the aqueous cleavage of the Si-N bond of Si(NHSiH3)2F-NHSiH3 (a cluster model of silicon nitride) by water (helped by H2PO4⁻), 3 further explicit waters, etchant at 1 mol/L, an alternative to the lowest path found, associative path | ωB97M-V/SMD//B3LYP-D4 (remark: this method missed its lab check; ωB97M-V's Si-N barriers are far below those from measured etch rates) | Gibbs free energy barrier at 25 °C (largest rise from the reactants or any preceding minimum): 52.0 kJ mol⁻¹
hydrolysis of the Si–C bond of SiF3-CH3 (a low-k organosilicate cluster model) in aqueous solution, 1 further explicit water, in pure water, associative path | ωB97M-V/SMD//B3LYP-D4 (remark: this method missed its lab check; the change with temperature is unreliable; a lower path may exist) | Gibbs free energy barrier at 80 °C (largest rise from the reactants or any preceding minimum): 189.8 kJ mol⁻¹ | base-10 logarithm of the per-bond Eyring rate (s⁻¹) in neat water at 80 °C: -15.2 | Gibbs free energy barrier at 160 °C (largest rise from the reactants or any preceding minimum): 202.7 kJ mol⁻¹ | base-10 logarithm of the per-bond Eyring rate (s⁻¹) in neat water at 160 °C: -11.5
6-atom Mo cluster on bare C54-TiSi2(001), energetically preferred 3D or upright adsorption geometry | r2SCAN+rVV10 (remark: the thin slab distorts; the surface is metastable, as it has a lower form) | minimum Mo–Mo distance within the cluster: 2.42 Å | nearest-neighbour distance to surface Si: 2.38 Å | cluster charge by Bader (QTAIM) partitioning: -0.48 e | net spin magnetisation of the cluster by Hirshfeld partitioning: 1.0 Bohr magnetons | adhesion energy of the cluster to the support, without cluster relaxation energy (positive = attractive): 17.59 eV
one Re atom on free-standing monolayer 1H-WS2 with one S vacancy in the upper face | RPBE on r2SCAN+rVV10 geometries (remark: the same calculation in r2SCAN+rVV10 missed its lab check) | ΔE at the most stable site, relative to an adatom on the defect-free sheet: -3.08 eV | saddle-point energy for permeation through the sheet, relative to an adatom on the pristine sheet: 0.95 eV
the gas-phase reaction GaMe2Cl + HF → GaMe2F + HCl | r2SCAN-D4//PBE0-D3(BJ) (remark: not checked against measurements; the saddle lies below the separated products; the reactants first form a complex; the barrier from the reactants' complex may be much higher) | one-step activation enthalpy at 298 K relative to the separated reactants: -18.4 kJ mol⁻¹
ordered Hf0.5Zr0.5O2 in P-1, No. 2, Cu(Zr), ordered alloy | DFT-HSE06 (remark: a further charge may be stable; this method missed its lab check) | lowest value of q among the stable charge states: -3 e
Ga2O3 in the amorphous state, Ga atom (neighbours O at 1.88, 1.91, 1.94, 1.95 and 1.96 Å; nearest metal Ga at 2.83 Å; 2.47 Å from the defect) at interstitial H (charge +1; as a hydroxyl; nearest metals Ga at 2.4 Å, Ga at 2.5 Å, Ga at 3.0 Å, Ga at 3.3 Å and Ga at 3.4 Å) | LAK ΔSCF on r2SCAN geometries (remark: not checked against measurements; a learned potential made the glass; without the cell's charged background, about 0.2 eV higher per unit of positive charge) | EB(Ga 2p) − ⟨EB(Ga 2p, defect-free film)⟩: 0.38 eV
gaseous SiH(NHMe), name: hydrido(methylamido)silicon | ωB97M-V//ωB97X-D3(BJ) | Si 3p AO contribution to the ionized MO (vertical ionization): 52 % | Si 3s AO contribution to the ionized MO (vertical ionization): 28 % | H 1s AO contribution to the ionized MO (vertical ionization): 16 % | RMS radius of the vertically ionized orbital: 1.6 Å